| Compound | System | Method | Remark | Result |
|---|---|---|---|---|
| α-cristobalite SiO2(101) slab with single (Q3) silanols at a coverage of 4.9 nm⁻² | O atom (in Cl2HO3Si; bonded to H and O; accepting an H bond from O, donating an H bond to O) of the adsorbed product of the step O-SiHCl2* + O3 → O-SiCl2(OOOH)* (earlier: SiHCl3 binds at O-H and loses Cl as HCl), coverage = 0.61/nm2 | r2SCAN+rVV10 | the product may have lower forms | internuclear distance of the oxygen-hydrogen bond 0.99 Å; length of the O–O bond 1.40 Å; H-to-acceptor distance in the hydrogen bond received from oxygen 2.10 Å; r(H···O) as hydrogen-bond donor 1.82 Å; z − z(top heavy atom of the adsorbate-free surface) 1.1 Å |
| (001)-oriented monoclinic HfO2 after surface hydroxylation (7.6 × 10¹⁴ OH/cm² in bridging sites) | surface O atom (bonded to H and 2 Hf, and to Hf of the adsorbate; donating an H bond to O; 0.5 Å below the adsorbate-free surface's top heavy atom) beside intact adsorbed HfCl4, coverage = 0.95/nm2 | r2SCAN+rVV10 | partly dissociated, with a bond stretched by over 18% | internuclear distance of the oxygen-hydrogen bond 0.98 Å; shortest O–Hf bond 2.21 Å; length of the longest oxygen–hafnium bond 2.30 Å; surface–adsorbate O–Hf bond length 2.47 Å; r(H···O) as hydrogen-bond donor 1.96 Å |